ωB97X-D3(BJ) run on the reactant complex of the gas-phase protolysis Nb(OH)Cl4 + H2O → Nb(OH)2Cl3 + HCl, singlet finished: entropy difference ΔS vs. free reactants (298 K, 1 bar) = -138.7 J/(mol K), Hirshfeld charge of the first reactant fragment = -0.19 e
ωB97X-D3(BJ) run on initial complex formed between GeCl4 and HN(CH3)2 in the gas phase before protolytic cleavage to GeCl3N(CH3)2 and HCl, singlet state finished: entropy difference ΔS vs. free reactants (298 K, 1 bar) = -163.5 J/(mol K), Hirshfeld charge of the first reactant fragment = -0.23 e
ωB97X-D3(BJ) run on product complex of the gas-phase abstraction Ir(Me-amd)(CO)2 + O → Ir(CH3NC(CH2)NCH3)(CO)2 + OH, triplet; Me-amd: N,N'-dimethylacetamidinate finished: entropy difference ΔS vs. free reactants (298 K, 1 bar) = -128.0 J/(mol K), Ir–O bond length (additional bond between the reactants) = 2.12 Å, Mayer bond order of the extra iridium–oxygen bond connecting the two reactant fragments = 0.72, Hirshfeld charge of the first reactant fragment = 0.40 e, excess of spin-up over spin-down electrons on the first reactant's atoms = 1.76
ωB97X-D3(BJ) (ωB97X-V for some structures) run on the product complex of the gas-phase ligand exchange NiH(tmeda)Cl + SiH4 → NiH2(tmeda) + SiH3Cl, triplet; tmeda: tetramethylethylenediamine (remark: a ground state's spin is unsure) finished: entropy difference ΔS vs. free reactants (298 K, 1 bar) = -149.4 J/(mol K)
ωB97X-D3(BJ) run on product complex of the gas-phase abstraction Ni(tmeda)Cl2 + F → Ni(CH3N(CH3)CH2CHN(CH3)CH3)Cl2 + HF, doublet; tmeda: tetramethylethylenediamine (remark: spin-contaminated) finished: entropy difference ΔS vs. free reactants (298 K, 1 bar) = -96.5 J/(mol K), Hirshfeld charge of the first reactant fragment = 0.24 e, excess of spin-up over spin-down electrons on the first reactant's atoms = 1.00
ωB97X-D3(BJ) run on the reactant complex of the gas-phase ligand exchange MoBr4 + SiH(CH3)3 → MoHBr3 + SiBr(CH3)3, triplet finished: entropy difference ΔS vs. free reactants (298 K, 1 bar) = -147.4 J/(mol K), Mo–Si bond length (additional bond between the reactants) = 3.32 Å, Mayer bond order of the extra molybdenum–silicon bond connecting the two reactant fragments = 0.14, Hirshfeld charge of the first reactant fragment = -0.11 e, excess of spin-up over spin-down electrons on the first reactant's atoms = 1.98
ωB97X-D3(BJ) run on pre-reaction complex of the gas-phase ligand exchange TiH2Br2 + BH3 → TiH3Br + BH2Br, singlet state finished: entropy difference ΔS vs. free reactants (298 K, 1 bar) = -148.6 J/(mol K), Ti–B bond length (additional bond between the reactants) = 2.10 Å, Mayer bond order of the extra titanium–boron bond connecting the two reactant fragments = 0.66, Ti–H bond length (additional bond between the reactants) = 1.95 Å, Mayer bond order of the extra titanium–hydrogen bond connecting the two reactant fragments = 0.28, H–B bond length (additional bond between the reactants) = 1.25 Å
ωB97X-D3(BJ) run on oxidative-addition intermediate for RhCl(PF3)(g) + SiHCl3(g) → RhH(SiCl3)Cl(PF3)(g), multiplicity = 3, bonds present: both old and new finished: entropy difference ΔS vs. free reactants (298 K, 1 bar) = -157.2 J/(mol K), Rh–Cl bond length (additional bond between the reactants) = 2.67 Å, Mayer bond order of the extra rhodium–chlorine bond connecting the two reactant fragments = 0.34, Hirshfeld charge of the first reactant fragment = -0.09 e, excess of spin-up over spin-down electrons on the first reactant's atoms = 1.79
ωB97X-D3(BJ) run on an intermediate of the gas-phase reaction Hf(CH3)2Cp2 + HOSiH2OSiH2OH → Hf(OSiH2OSiH2OH)(CH3)2Cp + CpH, singlet, whose only reacting bonds are the old H-O and the new H-C; path: direct proton transfer from the second OH; second reactant: a molecular model of a pair of neighbouring silanols; surface modeled: silica finished: entropy difference ΔS vs. free reactants (298 K, 1 bar) = -178.3 J/(mol K), Hf–O bond length (additional bond between the reactants) = 2.00 Å, Mayer bond order of the extra hafnium–oxygen bond connecting the two reactant fragments = 0.84, Hirshfeld charge of the first reactant fragment = 0.17 e
ωB97X-D3(BJ) run on the reactant complex of the gas-phase oxidative addition Rh(Me-amd)(CO) + CH3CH2I → Rh(Me-amd)(C2H5)I(CO), singlet; Me-amd: N,N'-dimethylacetamidinate finished: entropy difference ΔS vs. free reactants (298 K, 1 bar) = -177.5 J/(mol K), Hirshfeld charge of the first reactant fragment = -0.20 e
ωB97X-D3(BJ) run on reactant complex of the gas-phase abstraction MoH2(EtCp)2 + NH2 → MoH(EtCp)2 + NH3, multiplicity = 2 finished: entropy difference ΔS vs. free reactants (298 K, 1 bar) = -110.3 J/(mol K), Hirshfeld charge of the first reactant fragment = 0.04 e, excess of spin-up over spin-down electrons on the first reactant's atoms = 0.01
ωB97X-D3(BJ) run on entrance-channel complex for gas-phase formation of Re(SiClF2)Cl4 from ReCl5 and SiF2 by insertion, in the S = 1 spin state finished: entropy difference ΔS vs. free reactants (298 K, 1 bar) = -138.4 J/(mol K), Hirshfeld charge of the first reactant fragment = 0.16 e, excess of spin-up over spin-down electrons on the first reactant's atoms = 1.98
ωB97X-D3(BJ) run on pre-reactive complex of the abstraction GaF3 + SiCl3 → GaF2 + SiCl3F in the gas phase, multiplicity = 2 finished: entropy difference ΔS vs. free reactants (298 K, 1 bar) = -144.4 J/(mol K), Ga–Cl bond length (additional bond between the reactants) = 2.41 Å, Mayer bond order of the extra gallium–chlorine bond connecting the two reactant fragments = 0.42, Hirshfeld charge of the first reactant fragment = -0.22 e, excess of spin-up over spin-down electrons on the first reactant's atoms = 0.06
ωB97X-D3(BJ) run on pre-reaction complex of the gas-phase ligand exchange InHCl2 + AlH3 → InH2Cl + AlH2Cl, singlet state finished: entropy difference ΔS vs. free reactants (298 K, 1 bar) = -149.4 J/(mol K), In–Al bond length (additional bond between the reactants) = 2.71 Å, Mayer bond order of the extra indium–aluminum bond connecting the two reactant fragments = 0.34, H–Al bond length (additional bond between the reactants) = 1.77 Å, Mayer bond order of the extra hydrogen–aluminum bond connecting the two reactant fragments = 0.51, Hirshfeld charge of the first reactant fragment = -0.01 e
ωB97X-D3(BJ) run on reactant complex of the gas-phase oxidative addition Ru(acac)2(CO) + SiH2Cl2 → RuH(SiHCl2)(acac)2(CO), singlet; acac: acetylacetonate finished: entropy difference ΔS vs. free reactants (298 K, 1 bar) = -165.8 J/(mol K), Ru–Cl bond length (additional bond between the reactants) = 2.60 Å, Mayer bond order of the extra ruthenium–chlorine bond connecting the two reactant fragments = 0.27, Hirshfeld charge of the first reactant fragment = -0.07 e
ωB97X-D3(BJ) run on complex of Ti(CH3)F3 with In(CH3)2F formed when TiF4 and In(CH3)3 exchange ligands in the gas phase, singlet state finished: entropy difference ΔS vs. free reactants (298 K, 1 bar) = -156.3 J/(mol K), F–In bond length (additional bond between the reactants) = 2.21 Å, Mayer bond order of the extra fluorine–indium bond connecting the two reactant fragments = 0.25, Hirshfeld charge of the first reactant fragment = -0.36 e